Compound & Symmetry & Functional & Result \\
\hline
Y$_{2}$Au$_{3}$Zn & Fmmm & r2SCAN meta-GGA & real part of the dielectric function at 633 nm -8.6; imaginary permittivity ε″ at 633 nm 12 \\
C$_{12}$H$_{14}$N$_{2}$NiO$_{8}$ & P$\bar{1}$ & r2SCAN+rVV10 & VBM offset between the two spin channels 0.27 eV; E$_{CBM}$(opposite spin) − E$_{CBM}$ 0.02 eV \\
ordered K$_{0.5}$Na$_{0.5}$S & P$\bar{6}$2m & r2SCAN+rVV10 & mean net atomic charge of K from Bader analysis 0.79 e; mean net atomic charge of Na from Bader analysis 0.87 e; mean net atomic charge of S from Bader analysis -0.83 e \\
V$_{3}$Rh$_{4}$Ga & P2$_{1}$ & r2SCAN meta-GGA & average volume of vanadium atoms by Bader partitioning 9.6 Å³; average volume of rhodium atoms by Bader partitioning 17.1 Å³; average volume of gallium atoms by Bader partitioning 11.7 Å³ \\